DFT results

According to HSE06, In2HfO5 (Cmcm) has a unit cell dimension a of 3.943 angstrom, a lattice parameter b of 10.75 angstrom, a lattice constant c of 10.75 angstrom, a ρ_calc of 7.111 g/cm³, a mean nearest-neighbour distance of 2.057 angstrom and a shortest nearest-neighbor distance of 2.003 angstrom.

At the r2SCAN level, the point defect Hg(Au) (site 1 of 2) in monoclinic Mg4Pd5Au4 (C2/m, No. 12) (25% Hg) shows a unit cell dimension a of 14.48 angstrom, a lattice parameter b of 4.060 angstrom, a lattice constant c of 10.20 angstrom, a mean dopant-site bond length (CN = 12) of 2.929 angstrom and a volume change per atom of 1.784 %.

According to r2SCAN, Ir substituting for Ta in B-Ta2O5 (C2/c) (25% Ir) has a unit cell dimension a of 12.82 angstrom, a lattice parameter b of 4.817 angstrom, a lattice constant c of 5.475 angstrom, a mean dopant-site bond length (CN = 6) of 1.956 angstrom and a volume change per atom of -1.627 %.

According to r2SCAN, the point defect Se(Br) (site 3 of 5) in rhombohedral Li4CuBr5 (R3m, No. 160) (1 in 15) has a unit cell dimension a of 4.069 angstrom, a lattice constant c of 50.70 angstrom, a mean dopant-site bond length (CN = 4) of 2.359 angstrom and a volume change per atom of -0.530 %.

According to PBEsol, the point defect Ti(Pu) in hexagonal PuCl3 (plutonium(III) chloride) (P6_3/m, No. 176) (1 in 6) has a unit cell dimension a of 7.570 angstrom, a lattice constant c of 3.885 angstrom, a mean dopant-site bond length (CN = 9) of 2.748 angstrom and a volume change per atom of 0.892 %.

According to r2SCAN, trigonal CoAu2Cu3Sn6 (P3m1, No. 156) has a unit cell dimension a of 4.138 angstrom and a lattice constant c of 15.77 angstrom.

According to r2SCAN, the point defect Si(As) (site 2 of 2) in monoclinic Ga7PAs2Sb4 (Cm, No. 8) (1 in 6) has a unit cell dimension a of 7.212 angstrom, a lattice parameter b of 4.153 angstrom, a lattice constant c of 24.13 angstrom, a mean dopant-site bond length (CN = 4) of 2.420 angstrom and a volume change per atom of -0.571 %.

At the r2SCAN level, YPd2Sb (P63/mmc) shows a unit cell dimension a of 4.530 angstrom, a lattice constant c of 9.097 angstrom, a ρ_calc of 8.702 g/cm³, a mean nearest-neighbour distance of 2.803 angstrom and a shortest nearest-neighbor distance of 2.738 angstrom.

At the r2SCAN+rVV10 level, the point defect Sn(Cu) in monoclinic CuSiO3 (copper(II) metasilicate) (P2_1/m, No. 11) (1 in 6) (remark: not the ground state) shows a unit cell dimension a of 2.874 angstrom, a lattice parameter b of 9.104 angstrom, a lattice constant c of 4.468 angstrom, a mean dopant-site bond length (CN = 4) of 1.983 angstrom and a volume change per atom of 3.864 %.

According to r2SCAN, monoclinic MgZnSSe (Cm, No. 8) has a unit cell dimension a of 14.78 angstrom, a lattice parameter b of 4.007 angstrom and a lattice constant c of 9.551 angstrom.

At the r2SCAN level, monoclinic Zr6MoAg (C2/m, No. 12) shows a unit cell dimension a of 6.668 angstrom, a lattice parameter b of 6.667 angstrom, a lattice constant c of 8.313 angstrom, a ρ_calc of 7.368 g/cm³, a mean nearest-neighbour distance of 2.958 angstrom and a β (conventional cell) of 113.6 degrees.

At the r2SCAN level, the point defect Mo(Cu) in L12 PtCu3 (1 in 24) shows a unit cell dimension a of 3.697 angstrom, a mean dopant-site bond length (CN = 12) of 2.634 angstrom and a volume change per atom of 1.146 %.